Computed values

* Bi6VO16P2 (space group C2): r2SCAN+U G 39.0 GPa, Young's modulus of elasticity 96.8 GPa, ν 0.24, density ρ 7.95 g/cm^3, bulk modulus under hydrostatic loading 59.9 GPa, universal anisotropy index (5G_V/GR + KV/KR − 6) 0.82
* IrCs2I2Br4 (space group I4/mmm): r2SCAN+rVV10 Ir 5d projected DOS at the Fermi level (states/eV per Ir atom) 1.99, I 5p projected DOS at the Fermi level (states/eV per I atom) 1.06, Br 4p projected DOS at the Fermi level (states/eV per Br atom) 0.23
* Pt6Ba2BP (space group R-3m): r2SCAN mean Bader charge on barium atoms 1.33 e, mean Bader charge on platinum atoms -0.47 e, mean Bader charge on boron atoms 0.14 e, mean Bader charge on phosphorus atoms -0.01 e
* Pd2Ni2Ti2HfAs4 (space group Pm): r2SCAN elastic constant C46 -1.3 GPa
* GeV2S4 (space group C2/m): r2SCAN largest sphere-integrated spin magnetisation 1.64 μB
* NpRb3S4 (space group P2/c): r2SCAN+rVV10 ΔE to next VB (same spin) 0.00 eV
* Y2Ni4Ga3 (space group Cmce): r2SCAN interband imaginary permittivity ε″ at 3 eV 12, interband imaginary permittivity ε″ at 5 eV 6.8
* Pt3RhBa2Sb4 (space group P-4m2): r2SCAN 400–700 nm absorption cross section per volume of a sphere in water in the small-particle limit 23 μm²/μm³, 700–1350 nm absorption cross section per volume of a sphere in water in the small-particle limit 7.3 μm²/μm³